| Formula | Case | Theory | Remark | Quadrupole coupling C_Q of ¹¹⁵In [MHz] |
|---|---|---|---|---|
| low-density a-InGaZnO4 model with ρ = 4.75 g·cm⁻³ | In atom (bonded to 5 O; 3.78 Å from the defect) at an O vacancy holding one H (charge +1; as H on metal; the missing O was bonded to 2 In and 1 Ga; nearest metals Ga at 1.8 Å, In at 2.3 Å, In at 2.4 Å, Ga at 3.3 Å and Zn at 3.4 Å) | LAK on r2SCAN geometries | such values missed their lab check, which had only other elements; a learned potential made the glass | 285 |